* Hf3Zr2C2N3 (space group Cm), neutral Zr vacancy (next to 3 C and 3 N), 30-atom cell: DFT-r2SCAN density of states within about 0.4 eV of the Fermi level 0.203 states/eV per atom
* Sc₂AgGa (space group Fm3̄m), substitutional Pt on the Ga site, 1/8 substitution: HISS density of states within about 0.4 eV of the Fermi level 0.403 states/eV per atom